Simulation summary

Crystal	Symmetry	System	Theory	Substitution energy [eV]
Sr2Pt4AlGe3 (strontium platinum aluminum germanide)	P-4m2	substitutional silicon impurity at the germanium site (Si_Ge) (4-fold site), 1 in every 12 substituted	HSE06 hybrid DFT	-0.23